First-principles data

CoPTe (P213, No. 198)
functional: CAM-B3LYP
computed band gap: 3.67 eV

Hg4Be3Se2Te5 (R3m, No. 160)
functional: PET-OMAD-S (machine-learned potential)
elastic stiffness constant C44: 18.28 GPa
ν_VRH: 0.339
polycrystalline P-wave velocity: 3.164 km s⁻¹
speed of sound (shear waves, polycrystal): 1.563 km s⁻¹
ΘD (elastic): 173.4 K

Ti3Ag3Au (Cmmm, No. 65)
functional: PBEsol
formation energy from the elements: -0.16 eV/atom

W2V2S5Te3 (Pm, No. 6), (100)-plane biaxial strain: -1.5%
functional: LDA
electronic density of states near the Fermi level (within about 0.4 eV): 0.555 states/eV per atom

Ti8AgPdZn2 (I4/mmm, No. 139)
functional: optB86b-vdW
electronic density of states near the Fermi level (within about 0.4 eV): 0.800 states/eV per atom

In3B3N4P2 (Amm2), at 15 GPa
functional: rev-vdW-DF2
average volume per atom: 12.4 Å3/atom

Cu6Sn (R-3m, No. 166)
functional: PET-OMat-S (machine-learned potential)
elastic stiffness constant C11: 201.8 GPa
elastic stiffness constant C12: 94.25 GPa
elastic stiffness constant C13: 80.32 GPa
elastic stiffness constant C33: 173.4 GPa
elastic stiffness constant C44: 26.28 GPa

LuCuO3 (Pm-3m, No. 221), with the lattice vectors of LaCuO3
functional: TM
electronic density of states near the Fermi level (within about 0.2 eV): 0.221 states/eV per atom